First-principles data

At the r2SCAN+rVV10 level, a shorted capacitor of polar (Pca21) ZrO2 (111) between Ru(0001) electrodes (6 cation planes thick, hcp Ru strained to fit the film, abrupt single-domain model, polarization counted from cubic fluorite, with 1/2 O removed and 1/2 N added for each outermost cation at its top interface, polarized away from the top interface) (remark: not checked against measurements; includes any change in the interface's reconstruction) shows an energy change from the stoichiometric interface (relative to O2 and N2 at 0 K, uncorrected) of 2.31 eV per O replaced. At the r2SCAN level, an O atom (bonded to 4 Zn; 3.02 Å from the defect) at interstitial H (charge +1; as a hydroxyl; nearest metals Zn at 2.3 Å, Zn at 2.4 Å, Zn at 2.6 Å, Zn at 2.7 Å and Zn at 2.8 Å) in amorphous In-Zn-O with In:Zn = 1:5 (remark: not checked against measurements; a learned potential made the glass; includes a lasting rearrangement of the glass; without the cell's charged background, about 0.2 eV higher per unit of positive charge; with the core hole its sign may differ) shows an initial-state O 1s core-level shift (CLS) from the mean O binding energy in the defect-free film of 0.14 eV and an initial-state O 1s core-level shift (CLS) from the same atom's binding energy in the pristine structure of 0.06 eV. According to r2SCAN, the Ta-N pair (Ta_Hf–N_O) in monoclinic HfO2 [P21/c, #14] (O site, CN = 3 (Hf), d_avg = 2.08 Å, M = 1 μB (q = +3), 0 μB (q = +2), metastable at q = +3) (remark: one charge is never the lowest (negative U); the pair isn't bound at some charges) has a ΔQ in the one-dimensional configuration coordinate diagram (+3/+2) of 2.61 amu^½ Å and a largest atom displacement on changing charge state, +3/+2 of 0.16 Å. At the r2SCAN level, a free-standing wire, 0.48 nm across and running along [110], of SiTa2 [I4/mcm, #140] (10 atoms/cell, cell formula Ta6Si4) (remark: not checked against measurements; magnetic here, unlike the bulk, perhaps spuriously) shows a formation energy per atom relative to the bulk compound at 0 K (chemical potential of excess atoms taken from silicon in the diamond structure) of 2.156 eV/atom and a nominal-area surface energy γ (0 K, excess atoms at the chemical potential of bulk Si in the diamond structure) of 2.60 J/m2.